Task: estimate the r2SCAN ΔSCF on r2SCAN+rVV10 geometries result for a surface Al atom (bonded to 3 O, and to S of the adsorbate; 0.2 Å below the adsorbate-free surface's top heavy atom) beside intact adsorbed EtSH on bare amorphous Al2O3 (coverage 0.90 per nm²) (remark: its lab check passed, but had no case like this; one small patch, and a learned potential made the glass; at best metastable, as a reacted form is lower).
Answer: aluminum 2p3/2 core-electron binding energy shift (ΔCEBE) from the same level in the substrate -0.70 eV, initial-state part of BE(Al 2p3/2) − BE(substrate Al 2p3/2) -0.86 eV and relaxation contribution to the Al 2p3/2 chemical shift with respect to the substrate peak 0.16 eV

Task: estimate the PBEsol ΔSCF on r2SCAN+rVV10 geometries result for a surface Al atom (bonded to 3 N and F; 1.8 Å below the adsorbate-free surface's top heavy atom) beside intact adsorbed InMe3 on AlN(0001) slab with three F adatoms per four first-layer Al atoms (surface coverage 1.00 nm⁻²) (remark: its lab check passed, but had no case like this; the slab has an unscreened polarization field; partly dissociated, with a bond stretched by over 18%; the slab's own field lowers the top's lines by roughly 0.55 eV against the substrate's; at best metastable, as a reacted form is lower; a bond of the surface opens).
Answer: aluminum 2p3/2 core-electron binding energy shift (ΔCEBE) from the same level in the substrate 0.83 eV

Q: What does PBEsol ΔSCF on r2SCAN+rVV10 geometries give for an Al atom (bonded to 3 N, and to O of the surface) of intact adsorbed Al(NMe2)3 on silicon (100) surface (2×1) whose dimers each carry one hydrogen atom and one OH group, with all the groups on the same side of the row (surface coverage 0.85 nm⁻²) (remark: not checked against measurements; the surface is metastable, as it has a lower form; at best metastable, as a reacted form is lower)?
A: The core-level Al 2p3/2 binding-energy shift (relative to Al bonded to 3 N in gaseous Al(NMe2)3) is -1.22 eV.

Q: What does HSE06 ΔSCF on r2SCAN+rVV10 geometries give for an Al atom (bonded to O and 2 C, and to O of the surface) of intact adsorbed AlMe2(OiPr) on clean monoclinic ZrO2(-111) slab (surface coverage 0.75 nm⁻²) (remark: not checked against measurements)?
A: The Al 2p3/2 core-level shift relative to Al bonded to O and 2 C in gas-phase AlMe2(OiPr) is -1.17 eV.

Q: What does HSE06 ΔSCF on r2SCAN+rVV10 geometries give for an Al atom (in CH3AlCl; bonded to C and Cl, and to 2 Cl of the surface) of reacted AlMe2Cl (split into CH3AlCl2 (with Cl from the slab, on Cl) and CH3 (on Si)) on (100)-oriented Si0.5Ge0.5 in the 2×1 dimer reconstruction with one chemisorbed Cl at every dimer atom (surface coverage 0.82 nm⁻²) (remark: not checked against measurements; one random arrangement of the alloy; other products may be lower)?
A: The Al 2p3/2 XPS chemical shift vs. gas-phase Al(CH3)2Cl (its Al bonded to 2 C and Cl) is -0.71 eV.